Computed values

Q: What does PBEsol give for TaNbSe5 in Pmm2?
A: The crystallographic density D_x is 5.141 g/cm3, the mean NN distance is 2.381 Å, the a is 4.747 Å, the unit-cell edge length b is 15.29 Å, the c-axis lattice parameter is 5.951 Å and the d_avg (Se site to first-shell neighbours) is 2.605 Å.

Q: What does PBEsol give for tetragonal ZrNb2 in I4/mmm, No. 139?
A: The crystallographic density D_x is 8.096 g/cm3, the mean NN distance is 2.833 Å, the a is 3.336 Å, the c-axis lattice parameter is 10.21 Å and the average distance from the Nb site to its 13 nearest neighbors is 3.046 Å.

Q: What does PBEsol give for monoclinic Cs3Rb5O4 in Cm, No. 8 (Cm-ordered, unlike-pair fraction 42%)?
A: The crystallographic density D_x is 3.797 g/cm3, the mean NN distance is 2.740 Å, the a is 13.95 Å, the unit-cell edge length b is 8.300 Å, the c-axis lattice parameter is 8.079 Å and the conventional unit-cell parameter β is 123.7 degrees.

Task: estimate the PBEsol result for tetragonal HfWN2 in P4/mmm, No. 123.
Answer: crystallographic density D_x 15.18 g/cm3, mean NN distance 2.201 Å, a 3.112 Å, c-axis lattice parameter 4.409 Å and average distance from the Hf site to its 6 nearest neighbors 2.202 Å

Q: What does PBE give for trigonal Ti2AlN3 in P-3m1, No. 164?
A: The crystallographic density D_x is 4.924 g/cm3, the mean NN distance is 2.065 Å, the a is 2.961 Å, the c-axis lattice parameter is 7.316 Å and the average distance from the Ti site to its 6 nearest neighbors is 2.125 Å.

Q: What does PBEsol give for orthorhombic CoPt2Si6 in Immm, No. 71?
A: The crystallographic density D_x is 7.770 g/cm3, the mean NN distance is 2.346 Å, the a is 3.919 Å, the unit-cell edge length b is 5.694 Å, the c-axis lattice parameter is 11.83 Å and the average distance from the Pt site to its 8 nearest neighbors is 2.484 Å.

Q: What does r2SCAN give for ZnGeAs2 in R3m?
A: The crystallographic density D_x is 5.246 g/cm3, the mean NN distance is 2.422 Å, the a is 4.021 Å, the c-axis lattice parameter is 19.53 Å and the minimum nearest-neighbour distance for Zn is 2.389 Å.
In experiments on ZnGeAs2 (chalcopyrite, I-42d), the density is 5.32 g/cm³.

Q: What does r2SCAN give for Sb2AlP2As in P3m1?
A: The crystallographic density D_x is 3.721 g/cm3, the mean NN distance is 2.505 Å, the a is 3.858 Å, the c-axis lattice parameter is 14.11 Å and the average distance from the Sb site to its 4 nearest neighbors is 2.946 Å.

Q: What does PBE give for rock-salt AgCl in Fm-3m?
A: The crystallographic density D_x is 5.387 g/cm3, the mean NN distance is 2.806 Å, the a is 5.612 Å and the average distance from the Ag site to its 6 nearest neighbors is 2.806 Å.
In experiments on it, the density is 5.56 g/cm³ (cerargyrite, given as specific gravity) and a = 5.549 Å (chlorargyrite, rock salt, 299 K, X-ray diffraction).

Q: What does PBEsol give for orthorhombic NbAg in Cmmm, No. 65?
A: The crystallographic density D_x is 9.910 g/cm3, the mean NN distance is 2.735 Å, the c-axis lattice parameter is 4.509 Å and the average distance from the Nb site to its 12 nearest neighbors is 2.892 Å.

Q: What does PBE give for cubic ETO (+1% uniaxial strain parallel to [110])?
A: The crystallographic density D_x is 6.760 g/cm3, the mean NN distance is 2.126 Å, the shortest O–neighbor distance in the first coordination shell is 1.960 Å, the maximum distance from O to its first-shell neighbors is 1.971 Å and the mean lateral strain ε_lat is -0.266 %.
Measurements on unstrained EuTiO3 (perovskite type, Pm-3m) find a density of 6.952 g/cm³ (X-ray cell volume).

Task: estimate the PBE result for trigonal Hf4Cr2CN in P-3m1, No. 164.
Answer: crystallographic density D_x 11.23 g/cm3, mean NN distance 2.417 Å, a 3.175 Å, c-axis lattice parameter 14.30 Å and average distance from the Hf site to its 3 nearest neighbors 2.268 Å